Calculated properties

## Ag(100)/1L BiOBr contact
r²SCAN+rVV10 with HSE06 band edges results
remark: this method failed a lab check: a barrier's change between two contacts, against spectra
p-type Schottky barrier height: 3.586 eV